Simulation summary

WMoSeTe₃ (P3m1), (0001)-plane biaxial strain: +0.5% by HSE06@PBE (remark: doubtful: the step to a band edge, which was taken from another method's bands, may not hold here) => theoretical smallest direct gap 1.224 eV
Hf3ZrO8 (Pmm2) by HSE06@PBE => theoretical band gap 6.38 eV